HfO2 (amorphous, 6.7 surface OH per nm²), Co atom (bonded to N and 3 C) of intact adsorbed Co(CO)3(NO), coverage 0.84 per nm²; r2SCAN+rVV10 (remark: one small patch, and a learned potential made the glass); bond length Co-N: 1.65 Å; shortest bond length Co-C: 1.77 Å; longest bond length Co-C: 1.78 Å; height above the adsorbate-free surface's top heavy atom: 0.3 Å